Formula	Space group	Case	Theory	Remark	Result
GaN(0001) with 75% OH and 25% H2O on the top-layer Ga sites	-	N atom (in C5H16NSi, which has no bond to the surface; bonded to H, 2 C and Si; donating an H bond to O) of reacted SiMe3(NMe2) (turned into C5H16NSi (with H from the slab, with no bond to the surface)), coverage = 0.95/nm2	r²SCAN ΔSCF on r²SCAN+rVV10 geometries	its lab check passed, but had no case like this; the slab has an unscreened polarization field; the surface is metastable, as it has a lower form; the slab's own field lowers the top's lines by roughly 0.2 eV against the substrate's; other products may be lower	N 1s BE (vs. E_vac of the adsorbate-free surface, one-point calibration to experiment) 406.22 eV; ΔBE(N 1s) vs. the substrate peak 4.01 eV; initial-state contribution to the N 1s core-level shift relative to the substrate peak 2.31 eV
am-InGaZnO4 with a surface OH concentration of 6.9 per nm²	-	surface O atom (bonded to Ga and In, and to Ta of the adsorbate; 0.4 Å below the adsorbate-free surface's top heavy atom) beside the adsorbed product of the step O-H* + O-Ta(NtBu)(NEt2)2* → (O)2Ta(NtBu)(NEt2)* + HNEt2 (earlier: Ta(NtBu)(NEt2)3 binds at O-H and loses NEt2 as HNEt2), coverage = 0.86/nm2	r²SCAN ΔSCF on r²SCAN+rVV10 geometries	its lab check passed, but had no case like this; one small patch, and a learned potential made the glass; the surface is metastable, as it has a lower form; the product may have lower forms	O 1s BE (vs. E_vac of the adsorbate-free surface, one-point calibration to experiment) 535.10 eV; ΔBE(O 1s) vs. the substrate peak 0.55 eV; initial-state contribution to the O 1s core-level shift relative to the substrate peak 0.35 eV; O 1s final-state shift vs. the substrate line 0.20 eV
low-cristobalite SiO2(101) (single-silanol coverage: 4.9 nm⁻²)	-	band of the umbrella of CH3 bonded to Ga (2 modes per cell) at the reacting site after the step O-SiMe3* + GaMe3 → O-GaMe2* + SiMe4 (earlier: SiMe3(NMe2) binds at O-H and loses NMe2 as HNMe2), cell area 1.6 nm²	DFT-PBEsol	not checked against measurements; the product may have lower forms; rough, from few k-points	in-plane IR intensity per cell (x + y) 14 km/mol
HfO2/SiO2/strained-Si0.75Ge0.25(001) stack (Si in-plane lattice parameter)	-	Si dangling bond (backed by two Ge and one Si) with added OH (charge 0; 0.3 Å into the amorphous SiO2 from the Si0.75Ge0.25/SiO2 interface at the channel's lower face; nearest its centre are O at 0.5 Å, H at 1.0 Å and Si at 1.3 Å) in a stack	PBEsol on HSE06 geometries	atoms' shifts narrowly missed their lab check; one small model of the interface; the alloy is an ordered stand-in	defect-induced initial-state Si 2p core-level shift for one atom 4.7 Å from the defect center 0.03 eV
diffusion of the pair of substitutional Al and a vacancy on Si sites along the coincidence interface of tetragonal WSi2(110) with Ti-terminated TiN(111)	-	4:9 heterointerface supercell, azimuthal angle 0.2°, misfit strain of 1.2% and 0.4% accommodated in TiN	DFT-PBEsol	the same calculation in r2SCAN missed its lab check; an idealized interface	energy of the defect at the boundary minus that of the same defect in bulk WSi2 -0.37 eV
W diffusion along the coincidence interface of Ru(0001) with Ta-terminated WC-type TaN(0001)	-	16:13 heterointerface supercell, azimuthal angle 13.9°, misfit strain of 2.2% and 2.2% accommodated in TaN	RPBE	the same calculation in r2SCAN missed its lab check; an idealized interface; metastable, as the host can rebuild around the defect	migration energy of the W–vacancy pair on Ru sites along [2-1-10] 2.64 eV; migration energy of the W–vacancy pair on Ru sites along [01-10] 2.64 eV
gallium zinc oxide (amorphous, 1 Ga per 2 Zn)	-	O atom (neighbours Ga at 1.85 Å (which has 4 O), Zn at 2.07 Å (5 O), Zn at 2.09 Å (4 O), Zn at 2.31 Å (5 O)), quenched sample no. 3, free of defects, convolved with a 1 eV broadening function, energies calibrated on the observed peak of ZnO	LAK with a full core hole on r²SCAN geometries	not checked against measurements; a learned potential made the glass	oxygen K-edge photoabsorption cross section at peak 1 of 3 1.01 Mb; X-ray absorption cross-section σ at the 2nd of 3 O K-edge peaks 0.89 Mb; σ_peak (O K-edge XAS, peak 3 of 3) 0.57 Mb
Hf(NH3)Br on Hf/N-terminated HfN(100)	-	-	rev-vdW-DF2	-	shortest Hf–N bond length between adsorbate and surface 2.11 Å; shortest Hf_ads–Hf_surf distance 3.08 Å; shortest Br–Hf bond length between adsorbate and surface 2.86 Å; internal Hf-Br bond length of the adsorbate 2.66 Å; internal Hf-N bond length of the adsorbate 2.37 Å; internal N-H bond length of the adsorbate 1.03 Å
amorphous phase of In-Ga-Zn-O with 2:3:1 cation stoichiometry	-	O atom (bonded to 2 Ga and 1 Zn at 1.83 to 1.99 Å), quenched structure 5, no defects	HSE06 on r²SCAN geometries	such values missed their lab check; a learned potential made the glass	C_Q(¹⁷O) -3.30 MHz
rhodium aluminide (RhAl)	Pm-3m	vacancy-mediated Ge diffusion, substitutional on the Rh site, paired with V_Rh	PBEsol on r²SCAN geometries	not checked against measurements	vacancy–solute binding energy, positive for attraction 0.12 eV
Ti2AlC	P63/mmc	V_C–P complex, nearest neighbors of P: 6 Ti	DFT-r2SCAN	-	smallest ħω of the three localized P modes in a rigid host lattice 49 meV; P vibrational energy ħω (middle of three modes, frozen host lattice) 60 meV; highest of the three localised-mode energies of phosphorus (frozen host) 60 meV
Mg_5 on clean monoclinic HfO2(-111)	-	most stable configuration found, no reaction with the surface	r²SCAN+rVV10	this method missed its lab check	formation energy per atom with respect to bulk metal 0.53 eV; E_b/n relative to isolated gas-phase atoms (positive = bound) 1.28 eV; energy cost of dividing into two surface-bound clusters with 3 and 2 atoms 0.52 eV